Calculated properties

Nb2MnAl5 (space group P4/nmm) was studied in r2SCAN meta-GGA, where its elastic shear modulus equals 97 GPa and its E equals 233 GPa.
Mg$_{4}$Co$_{8}$Si$_{16}$O$_{39}$(CN)F$_{9}$ (space group P1, #1) was studied in r2SCAN+U+rVV10, where its elastic shear modulus equals 21 GPa and its E equals 53 GPa.
Within r2SCAN meta-GGA, SrCd$_{2}$O$_{3}$ (space group Immm, #71) is found to have an elastic shear modulus of 54 GPa and an E of 141 GPa.
Within r2SCAN+U, NiRh$_{2}$O$_{4}$ (space group Imma, #74) is found to have an elastic shear modulus of 51 GPa and an E of 141 GPa.
CaGe2Br6 (space group P-31m) was studied in r2SCAN meta-GGA, where its elastic shear modulus equals 12 GPa and its E equals 33 GPa.
Within r2SCAN meta-GGA, BiPtRhIrO$_{6}$ (space group Cccm, #66) is found to have an elastic shear modulus of 80 GPa and an E of 213 GPa.
Np$_{2}$Pt$_{2}$Bi (space group P4/mbm, #127) was studied in r2SCAN meta-GGA, where its elastic shear modulus equals 33 GPa and its E equals 90 GPa.
Within r2SCAN meta-GGA, YNiPt (space group Imma, #74) is found to have an elastic shear modulus of 66 GPa and an E of 174 GPa.